Computed values

With RPBE//rev-vdW-DF2, we obtain for AlCp adsorbed on Al-terminated Al3Ti(110) (remark: the same calculation in rev-vdW-DF2 missed its lab check) a formation energy (against AlCp(g)) of -1.30 eV and a formation energy referenced to solid Al and gas-phase CH₄ and H₂ of 5.92 eV.
With HISS, we obtain for hydrogen interstitial in a-Ga₂O₃ (average over sites, Fermi energy at the conduction band bottom, with respect to ½H₂) (remark: a learned potential made the glass; not checked against measurements) an E^f (q = +1) of 0.55 eV, an E^f (q = -1) of -0.10 eV and a defect formation energy for q = -1, with only the hydride counted at q = -1 of 0.12 eV.
With RPBE//rev-vdW-DF2, we obtain for Ti(N(CH3)2)2 adsorbed on N/Ti-terminated TiN(100) (remark: the same calculation in rev-vdW-DF2 missed its lab check) an energy of formation from Ti(s), CH₄(g), NH₃(g) and H₂(g) of 4.29 eV.
With DD-PBE0, we obtain for nitrogen substituting for oxygen in amorphous indium zinc oxide with In:Zn = 2:1 (fourfold oxygen site, bonds before substitution 2.09, 2.22 and 2.25 Å to In and 2.47 Å to Zn, ε_F at the CBM, ½N₂ and ½O₂ as references) (remark: a learned potential made the glass; not checked against measurements, and a related check on crystals missed; one site in one model) an E^f (q = +1) of 3.94 eV.
With DFT (r2SCAN), we obtain for F on O's site in amorphous In2O3 (at an O site originally bonded to In at 2.07 Å, In at 2.08 Å, In at 2.14 Å, Fermi level at the conduction band minimum, against ½F2 and ½O2) (remark: a learned potential made the glass; not checked against measurements; one site in one model) an E^f (q = +1) of -2.10 eV.
Calculations on interstitial O in amorphous InGaZnO₄ (cooling rate of 270 × 10¹² K/s) (at a site where it rests at charge 0 as a peroxide ion, with O bonded to In at 2.18 Å, In at 2.21 Å, and O bonded to In at 2.11 Å, Fermi level at the conduction band minimum, against ½O2) with DD-PBE0 (remark: a learned potential made the glass; not checked against measurements, and a related check on crystals missed; a single hole may be bound too weakly; one site in one model) yield an E^f (q = -1) of 0.25 eV.
With r2SCAN+rVV10//rev-vdW-DF2, we obtain for CH₃N adsorbed on the Si-terminated (101̄1) surface of hexagonal MoSi₂ (remark: the same calculation in rev-vdW-DF2 missed its lab check) an energy of formation from CH₄(g), NH₃(g) and H₂(g) of 0.30 eV.
Calculations on cyclo-[C(CH(CH₃)₂)CH₂CH₂CH(CH₃)CH₂CH₂] on Ru(101̄1) with RPBE//rev-vdW-DF2 (remark: the same calculation in rev-vdW-DF2 missed its lab check) yield an E_f (vs. CH₄(g), H₂(g)) of 9.40 eV.